Calculated properties

crystal & symmetry & method & result \\
\hline
Hf1 In6 La2 Zn3 & C2/m & DFT-r2SCAN & mean distance from Hf to its 12 nearest neighbours 3.122 Å; mean distance from La to its 12 nearest neighbours 3.255 Å \\
Hf2 Sc9 Zr1 & Immm & DFT-r2SCAN & mean distance from Hf to its 12 nearest neighbours 3.232 Å \\